Calculated properties

Compound  System  Functional  Remark  Result
a-Al2O3/a-InGaZn4O7 stack  O atom (bonded to 3 Al at 1.77 to 1.85 Å; 1.6 Å into the amorphous Al2O3 from the interface) in a stack  HSE06 ΔSCF  atoms' shifts narrowly missed their lab check; one small model of the interface; includes this model's interface dipole  O 1s binding energy shift relative to the average inside the amorphous InGaZn4O7 0.18 eV
InGaZnO4 (amorphous, quench rate = 270 K/ps)  O atom (of a hydroxyl; neighbours Ga at 1.93 Å (which has 4 O), Ga at 2.05 Å (5 O), In at 2.57 Å (5 O); H at 0.982 Å; 0.98 Å from the defect) at interstitial H (charge +1; as a hydroxyl; nearest metals Ga at 2.3 Å, Ga at 2.5 Å, In at 3.2 Å, Ga at 3.4 Å and In at 3.5 Å)  LAK ΔSCF on r²SCAN geometries  a learned potential made the glass; includes a lasting rearrangement of the glass; without the cell's charged background, about 0.2 eV higher per unit of positive charge  O 1s core-level binding energy shift relative to the O average in the defect-free film 2.60 eV